Within transition-state theory on optB88-vdW//r2SCAN+rVV10, pyridine adsorbed on methylated amorphous SiO₂ with 2.8 × 10¹⁴ Si-CH₃/cm² and 1.4 × 10¹⁴ OH/cm² (SiOCH model) (1.45 nm² surface unit cell) (remark: not checked against measurements; one patch of a glass that a learned potential made; the slab may have a lower form) is found to have an Arrhenius E_a for molecular desorption at 250 °C of 0.88 eV, a log10 of the rate constant for non-dissociative desorption in s⁻¹ at 150 °C of 6.1, a log10 of the rate constant for non-dissociative desorption in s⁻¹ at 250 °C of 8.1, a log10 of the rate constant for non-dissociative desorption in s⁻¹ at 350 °C of 9.4 and a log10 of the rate constant for non-dissociative desorption in s⁻¹ at 450 °C of 10.4.
Within transition-state theory on rev-vdW-DF2//r2SCAN+rVV10, dichlorobis(cyclopentadienyl)hafnium adsorbed on a full inhibitor layer of butanethiol (bound by BuSH → C4H9* + S* + ½ H2; 2.7 per nm²), less one molecule per cell, on clean (110) surface of tungsten (1.48 nm² surface unit cell) (remark: not checked against measurements; the inhibitors move aside, over an unknown barrier; with estimated vibrations) is found to have an Arrhenius E_a for molecular desorption at 250 °C of 0.89 eV, a log10 of the rate constant for non-dissociative desorption in s⁻¹ at 150 °C of 8.1, a log10 of the rate constant for non-dissociative desorption in s⁻¹ at 250 °C of 10.2 and a log10 of the rate constant for non-dissociative desorption in s⁻¹ at 350 °C of 11.6.
WF6 adsorbed on a full inhibitor layer of bis(dimethylamino)dimethylsilane (bound by SiMe2(NMe2)2 + H* → SiC4H12N* + C2H7N; 1.8 per nm²), less one molecule per cell, on OH-terminated amorphous Al₂O₃ (7.2 OH nm⁻²) (1.11 nm² surface unit cell) was studied in transition-state theory on r2SCAN+rVV10 (remark: not checked against measurements; one patch of a glass that a learned potential made; the slab has a lower form; with estimated vibrations), where its Arrhenius E_a for molecular desorption at 400 °C equals 1.03 eV, its lg(A/s⁻¹) for desorption of the undissociated molecule, T = 400 °C equals 17.7, its log10 of the rate constant for non-dissociative desorption in s⁻¹ at 250 °C equals 7.7, its log10 of the rate constant for non-dissociative desorption in s⁻¹ at 400 °C equals 10.0 and its log10 of the rate constant for non-dissociative desorption in s⁻¹ at 550 °C equals 11.4.
Within transition-state theory on r2SCAN+rVV10, (cyclopentadienyl)tris(dimethylamido)hafnium adsorbed on a full inhibitor layer of C6H6 (bound by C6H6 → C6H6*; 2.5 per nm²), less one molecule per cell, on clean (0001) surface of ruthenium (1.57 nm² surface unit cell) (remark: not checked against measurements; with estimated vibrations) is found to have an Arrhenius E_a for molecular desorption at 250 °C of 1.65 eV, a lg(A/s⁻¹) for desorption of the undissociated molecule, T = 250 °C of 23.9, a log10 of the rate constant for non-dissociative desorption in s⁻¹ at 150 °C of 4.2, a log10 of the rate constant for non-dissociative desorption in s⁻¹ at 250 °C of 8.0 and a log10 of the rate constant for non-dissociative desorption in s⁻¹ at 350 °C of 10.5.
SiH3(NSi2H6) adsorbed on a-Si₃N₄ surface bearing 4.3 NH₂ groups and 4.3 NH groups per nm² (1.16 nm² surface unit cell) was studied in transition-state theory on optB88-vdW//r2SCAN+rVV10 (remark: not checked against measurements; one patch of a glass that a learned potential made; the slab has a lower form), where its Arrhenius E_a for molecular desorption at 250 °C equals 0.70 eV, its log10 of the rate constant for non-dissociative desorption in s⁻¹ at 150 °C equals 9.1, its log10 of the rate constant for non-dissociative desorption in s⁻¹ at 250 °C equals 10.7, its log10 of the rate constant for non-dissociative desorption in s⁻¹ at 350 °C equals 11.8 and its log10 of the rate constant for non-dissociative desorption in s⁻¹ at 450 °C equals 12.6.
Within transition-state theory on optB88-vdW//r2SCAN+rVV10, MoCl5 adsorbed on a full inhibitor layer of bis(dimethylamino)dimethylsilane (bound by SiMe2(NMe2)2 + H* → SiC4H12N* + C2H7N; 1.7 per nm²) on amorphous HfO2 with 6.7 OH per nm² (1.19 nm² cell) (remark: not checked against measurements; one patch of a glass that a learned potential made; with estimated vibrations) is found to have an Arrhenius E_a for molecular desorption at 400 °C of 0.76 eV, a log10 of the rate constant for non-dissociative desorption in s⁻¹ at 250 °C of 9.2, a log10 of the rate constant for non-dissociative desorption in s⁻¹ at 400 °C of 10.9 and a log10 of the rate constant for non-dissociative desorption in s⁻¹ at 550 °C of 11.9.
Bis(ethylcyclopentadienyl)ruthenium adsorbed on a full inhibitor layer of N,N-dimethylaniline (bound by PhNMe2 → C8H10N* + ½ H2; 2.2 per nm²) on bare TiN(100) (1.78 nm² cell) was studied in transition-state theory on optB88-vdW//r2SCAN+rVV10 (remark: not checked against measurements; its electronic state is in doubt; with estimated vibrations), where its Arrhenius E_a for molecular desorption at 250 °C equals 0.88 eV, its log10 of the rate constant for non-dissociative desorption in s⁻¹ at 150 °C equals 7.7, its log10 of the rate constant for non-dissociative desorption in s⁻¹ at 250 °C equals 9.7 and its log10 of the rate constant for non-dissociative desorption in s⁻¹ at 350 °C equals 11.1.